| Compound | System | Theory | Remark | Area-normalised count of contacts from film oxygen to electrode tungsten [per nm²] | Minimum O(film)–W(electrode) interatomic distance d_min [Å] | ⟨d⟩ of O(film)–W(electrode) contacts [Å] | Area-normalised count of contacts from film zirconium to electrode tungsten [per nm²] | Minimum Zr(film)–W(electrode) interatomic distance d_min [Å] | ⟨d⟩ of Zr(film)–W(electrode) contacts [Å] |
|---|---|---|---|---|---|---|---|---|---|
| a shorted capacitor of polar (Pca21) Hf0.5Zr0.5O2 (001) between W(110) electrodes | 8 cation planes thick, ordered alloy, at -1% biaxial strain, bcc W strained to fit the film, abrupt single-domain model, polarization counted from cubic fluorite, at the interface that the polarization points away from | r2SCAN+rVV10 | not checked against measurements | 19.3 | 2.07 | 2.17 | 14.2 | 2.95 | 3.42 |